DFT results

buckled-dimer Si0.5Ge0.5(100)p(2×2) surface without adsorbates, surface Ge atom (bonded to Si and 3 Ge; 1.5 Å below the surface's top heavy atom; one of 3 alike); r²SCAN on r²SCAN+rVV10 geometries (remark: one random arrangement of the alloy); atoms-in-molecules (AIM) charge on Ge in the ground state -0.14 e; Ge Bader charge (core-hole state, incl. hole charge) -0.57 e
p(2×2) asymmetric-dimer reconstruction of clean Ge(100), surface Ge atom (bonded to 3 Ge; level with the surface's top heavy atom; one of 4 alike); r²SCAN on r²SCAN+rVV10 geometries; atoms-in-molecules (AIM) charge on Ge in the ground state 0.08 e; Ge Bader charge (core-hole state, incl. hole charge) -0.13 e